First-principles data

crystal, symmetry, system, theory, result
CaHfNi4Si4, C2/m, -1% uniaxial strain along [100], DFT-PBEsol, distance from Ni to its farthest first-shell neighbor 2.320 Å; mean strain normal to the load axis 0.384 %
orthorhombic NiCu3, "Cmmm, orthorhombic", P = 4.5 GPa, DFT-r2SCAN, distance from Ni to its farthest first-shell neighbor 2.859 Å; relative volume variation -2.389 %
orthorhombic PbNi2O3, "Cmmm, orthorhombic", P = 6 GPa, DFT-r2SCAN, distance from Ni to its farthest first-shell neighbor 1.880 Å; relative volume variation -5.673 %
monoclinic PtNiCu2, "C2/m, monoclinic", P = 1.5 GPa, DFT-PBE, distance from Ni to its farthest first-shell neighbor 2.668 Å; relative volume variation -0.799 %
monoclinic Ru2Ni2Cu, "C2/m, monoclinic", "biaxial ε_∥ = -2.4%, (100) plane", DFT-PBEsol, distance from Ni to its farthest first-shell neighbor 2.620 Å; out-of-plane strain ε_⊥ for the (100) orientation 2.523 %
monoclinic Co2PtNiSi4, "Pm, monoclinic", -2.4% [010] uniaxial strain, DFT-r2SCAN, distance from Ni to its farthest first-shell neighbor 2.799 Å; mean strain normal to the load axis 0.929 %
monoclinic IrPt2NiSi4, "Pm, monoclinic", "biaxial ε_∥ = -1.5%, (100) plane", DFT (LDA), distance from Ni to its farthest first-shell neighbor 2.795 Å; out-of-plane strain ε_⊥ for the (100) orientation 1.449 %
monoclinic CoNiSi4, "C2/m, monoclinic", "biaxial ε_∥ = -1.6%, (001) plane", DFT-PBEsol, distance from Ni to its farthest first-shell neighbor 2.340 Å; out-of-plane strain ε_⊥ for the (001) orientation 1.672 %
orthorhombic Ni4GeSi, "Pmmn, orthorhombic", -1.6% [010] uniaxial strain, DFT-PBE, distance from Ni to its farthest first-shell neighbor 2.726 Å; mean strain normal to the load axis 0.338 %
MnP-type NiGe, -, "biaxial ε_∥ = +1.6%, (010) plane", DFT-PBE, distance from Ni to its farthest first-shell neighbor 2.835 Å; out-of-plane strain ε_⊥ for the (010) orientation -2.103 %
orthorhombic Ni2Si, "Pnma, orthorhombic", +1% [100] uniaxial strain, DFT-PBEsol, distance from Ni to its farthest first-shell neighbor 2.697 Å; mean strain normal to the load axis -0.306 %
MnP-type NiSi, "Pnma, orthorhombic", "biaxial ε_∥ = -2.4%, (001) plane", DFT-PBEsol, distance from Ni to its farthest first-shell neighbor 2.693 Å; out-of-plane strain ε_⊥ for the (001) orientation 2.828 %
orthorhombic HfNiGeSi, "Pmn21, orthorhombic", "biaxial ε_∥ = +1.2%, (010) plane", DFT-PBEsol, distance from Ni to its farthest first-shell neighbor 2.436 Å; out-of-plane strain ε_⊥ for the (010) orientation -1.200 %
Ni3Cu3Sn2, Pmm2, +2.4% uniaxial strain along [001], DFT-PBE, distance from Ni to its farthest first-shell neighbor 2.900 Å; mean strain normal to the load axis -0.862 %
orthorhombic MnFeCo2Ni4, "Pmm2, orthorhombic", "biaxial ε_∥ = +0.75%, (001) plane", DFT-PBEsol, distance from Ni to its farthest first-shell neighbor 2.486 Å; out-of-plane strain ε_⊥ for the (001) orientation -0.833 %
orthorhombic Pt3NiSi4, "Pmc21, orthorhombic", "biaxial ε_∥ = +1.5%, (001) plane", DFT-PBE, distance from Ni to its farthest first-shell neighbor 2.959 Å; out-of-plane strain ε_⊥ for the (001) orientation -1.526 %
B33 ZrNi, Cmcm, -, DFT-r2SCAN, distance from Ni to its farthest first-shell neighbor 2.788 Å
monoclinic Li2NiZrO4, "C2/m, monoclinic", -1.6% [010] uniaxial strain, DFT-PBE, distance from Ni to its farthest first-shell neighbor 2.136 Å; mean strain normal to the load axis 0.345 %
Ni3Ag3Sn2, Pmm2, -0.5% biaxial strain in the (010) plane, DFT-PBEsol, distance from Ni to its farthest first-shell neighbor 3.048 Å; out-of-plane strain ε_⊥ for the (010) orientation 0.665 %
orthorhombic PdNiSi2, "Pmc21, orthorhombic", -, DFT-PBEsol, distance from Ni to its farthest first-shell neighbor 2.432 Å
orthorhombic Ni3Ag3Al2, "Pmm2, orthorhombic", "biaxial ε_∥ = +2%, (001) plane", DFT-PBE, distance from Ni to its farthest first-shell neighbor 3.029 Å; out-of-plane strain ε_⊥ for the (001) orientation -2.280 %
orthorhombic Fe2Pt3Ni3, "Cmmm, orthorhombic", P = 20 GPa, DFT-PBE, distance from Ni to its farthest first-shell neighbor 2.733 Å; relative volume variation -7.655 %
orthorhombic Co2Ni2As3P, "Pmm2, orthorhombic", P = 20 GPa, DFT-PBEsol, distance from Ni to its farthest first-shell neighbor 2.445 Å; relative volume variation -8.735 %
orthorhombic Fe2Ni2O, "Cmmm, orthorhombic", -1.5% [001] uniaxial strain, DFT-PBEsol, distance from Ni to its farthest first-shell neighbor 1.914 Å; mean strain normal to the load axis 0.393 %